First-principles data

Crystal  Space group  Method  Result
ScMo<sub>2</sub>B<sub>2</sub>  P4/mbm, no. 127  r2SCAN  ħω_p (intraband, unscreened) 4.05 eV; lowest unscreened intraband plasma energy over electric-field directions 3.50 eV; lowest plasmon frequency 22.00 eV; absorptance averaged over the solar spectrum in the opaque limit 45 %; luminous transmittance T<sub>lum</sub> for a 10 nm thin film 17 %; spectral width of the indefinite-permittivity range 0.00 eV
La<sub>2</sub>Mg<sub>3</sub>Ga<sub>2</sub>  C2/m, no. 12  r2SCAN  ħω_p (intraband, unscreened) 3.32 eV; lowest unscreened intraband plasma energy over electric-field directions 2.46 eV; lowest plasmon frequency 11.79 eV; −ε′/ε″ (633 nm) 0.16; absorptance averaged over the solar spectrum in the opaque limit 39 %; luminous transmittance T<sub>lum</sub> for a 10 nm thin film 20 %
La<sub>5</sub>Zn<sub>5</sub>Ga<sub>2</sub>  C2/m, no. 12  r2SCAN  ħω_p (intraband, unscreened) 2.16 eV; lowest unscreened intraband plasma energy over electric-field directions 1.92 eV; lowest plasmon frequency 12.03 eV; −ε′/ε″ (633 nm) 0.17; absorptance averaged over the solar spectrum in the opaque limit 41 %; luminous transmittance T<sub>lum</sub> for a 10 nm thin film 27 %
Sc<sub>4</sub>Pt<sub>2</sub>In<sub>5</sub>  P2/m, no. 10  r2SCAN  ħω_p (intraband, unscreened) 4.15 eV; lowest unscreened intraband plasma energy over electric-field directions 2.70 eV; lowest plasmon frequency 12.57 eV; −ε′/ε″ (633 nm) 0.25; absorptance averaged over the solar spectrum in the opaque limit 38 %; luminous transmittance T<sub>lum</sub> for a 10 nm thin film 28 %
Mg<sub>14</sub>BiSb  P-6m2, no. 187  r2SCAN  ħω_p (intraband, unscreened) 4.82 eV; lowest unscreened intraband plasma energy over electric-field directions 4.21 eV; lowest plasmon frequency 11.65 eV; −ε′/ε″ (633 nm) 1.1; absorptance averaged over the solar spectrum in the opaque limit 20 %; luminous transmittance T<sub>lum</sub> for a 10 nm thin film 15 %
PdAg<sub>4</sub>Zn<sub>15</sub>  P4/mmm, no. 123  r2SCAN  ħω_p (intraband, unscreened) 8.33 eV; lowest unscreened intraband plasma energy over electric-field directions 8.06 eV; lowest plasmon frequency 11.53 eV; −ε′/ε″ (633 nm) 1.2; absorptance averaged over the solar spectrum in the opaque limit 19 %; luminous transmittance T<sub>lum</sub> for a 10 nm thin film 20 %
Zr2IrPd  P21/m  r2SCAN  ħω_p (intraband, unscreened) 3.87 eV; lowest unscreened intraband plasma energy over electric-field directions 3.33 eV; lowest plasmon frequency 12.81 eV; absorptance averaged over the solar spectrum in the opaque limit 43 %; luminous transmittance T<sub>lum</sub> for a 10 nm thin film 24 %; spectral width of the indefinite-permittivity range 0.00 eV
LaAg<sub>2</sub>Sn<sub>2</sub>  P4/nmm, no. 129  r2SCAN  ħω_p (intraband, unscreened) 3.97 eV; lowest unscreened intraband plasma energy over electric-field directions 3.08 eV; lowest plasmon frequency 12.08 eV; −ε′/ε″ (633 nm) 0.04; absorptance averaged over the solar spectrum in the opaque limit 42 %; luminous transmittance T<sub>lum</sub> for a 10 nm thin film 25 %